Simulation summary

- Si(100)-(2×1), with one H on each dimer atom, then modified (H replaced by F: 1.7 per nm²), recoil ejection of F from the surface, kick along the outward normal to the F atom, which has 1 F-Si bond to the surface and is outermost, 1.18 nm² cell at 0 K: DFT-r2SCAN F–Si internuclear separation for the bond holding it to the surface before the recoil is applied 1.62 Å, initial Bader charge of the F recoil atom -0.86 e